First-principles data

According to DFT-HSE06, the orthorhombic CuSnIrS$_4$(101) surface [#74] (terminated by Cu over 2 S, from the bulk band edges) has an EA of 4.9 eV.

According to DFT-r2SCAN, the tetragonal Nb$_2$VO$_6$(110) surface [#136] (terminated by 3 O over Nb$_4$V$_2$O$_6$) has a calculated band gap at the surface of 0.13 eV.

At the DFT-r2SCAN level, the cubic Y$_4$Si$_3$(100) surface [#220] (terminated by a half-occupied layer of Y over 2 Si) shows an E$_{vac}$ − E$_F$ of 3.7 eV.

According to r2SCAN with HSE06 band edges, the V$_\text{Sr}$ defect in trigonal BaSr$_2$O$_3$ [#164] (remark: further charges may be stable) has an emission bandwidth at 300 K for electron capture by a center of charge -1 of 0.56 eV.

At the DFT-HSE06 level, the N$_\text{O}$ defect in monoclinic Bi$_2$O$_2$(SO$_4$) [#15] (Wyckoff position 8f (0.09, 0.36, 0.78)) shows a (+1/0) thermodynamic transition level above the valence band edge of 0.31 eV, a (+1/0) thermodynamic transition level below the conduction band edge of 3.72 eV, a (0/-1) thermodynamic transition level above the valence band edge of 0.83 eV and a (0/-1) thermodynamic transition level below the conduction band edge of 3.20 eV.

At the r2SCAN with HSE06 band edges level, the N$_\text{P}$ defect in cubic Ag$_3$Sn$_2$Ge$_3$P$_6$ [#217] (Δμ at the growth limit of lowest defect ΔH$_f$) shows a defect formation energy at the valence band maximum (q = 0) of 2.01 eV and a defect formation energy at the valence band maximum (q = -2) of 3.80 eV.

At the r2SCAN+U level, the pyroxene SrCoGe$_2$O$_6$(110) surface (terminated by O over CoO) shows a direction-averaged surface stress (tensile positive) of 0.9 N/m.

According to DFT-r2SCAN, the tetragonal BaIr$_2$GaP(101) surface [#107] (terminated by a half-occupied layer of Ba over Ir) has an averaged surface energy E$_{surf}$ of 1.32 J/m2 and a mean tensile surface stress τ (in-plane average) of 0.2 N/m.

According to DFT-r2SCAN, the (0001) surface of EuZnSi [P63/mmc] (ending in half a plane of Eu over ZnSi) has an E$_{vac}$ − E$_F$ of 2.0 eV.

According to DFT-HSE06, the monoclinic LuBiO$_4$(010) surface [#15] (terminated by 2 O over Lu, from the bulk band edges) has an EA of 6.6 eV.

At the r2SCAN+rVV10 level, a random alloy of TiTeSe [P-3m1] shows a volume per atom of 25 Å³ per atom.

At the DFT-r2SCAN level, the (0001) surface of AgZnAl2 [R-3m] (ending in Zn over Al and, on the other side, ending in Al over Ag) shows an averaged surface energy E$_{surf}$ of 1.10 J/m2 and a mean tensile surface stress τ (in-plane average) of 4.6 N/m.

At the DFT-r2SCAN level, the (100) face of cubic palladium (Pd) [#225] (terminated by Pd over Pd) shows an outward shift δz of outer Pd atoms with respect to mid-slab of -0.04 Å.

At the DFT-r2SCAN level, the orthorhombic Y$_3$Zn$_4$Si$_4$(114) surface [#71] (terminated by Si over Si and Zn) shows a direction-averaged surface stress (tensile positive) of 1.7 N/m.

At the DFT-r2SCAN level, diffusion of interstitial Ag in cubic calcium fluoride (CaF$_2$) [#225] (fluorite-type, neutral charge state, unpaired electrons: 1) shows a 3D migration barrier of 0.96 eV.

According to DFT-r2SCAN, the (001) surface of Pt5Se4 [P21/c] (ending in Pt over 2 Se) has an outward shift δz of outer Pt atoms with respect to mid-slab of -0.20 Å.